First-principles data

Formula; Symmetry; Theory; E_form [eV/atom]
Li2GeSe3; Cmc2_1, No. 36; r2SCAN+rVV10; -0.87
NaTaTe2; P31m, No. 157; r2SCAN+rVV10; -0.62
Rb4Sn2Te7; C2/c, No. 15; r2SCAN+rVV10; -0.76
LiMg2NiO4; C2/m, No. 12; r2SCAN+U; -2.28
Y2Ta3Ge4; Pnma; r2SCAN meta-GGA; -0.71
Ba4Ga2TiTeO12; C2/m, No. 12; r2SCAN meta-GGA; -2.61
VO(AsO4)·2H2O; Pc, No. 7; r2SCAN+D4; -1.50
KCu3WS4; P2_1, No. 4; r2SCAN meta-GGA; -0.67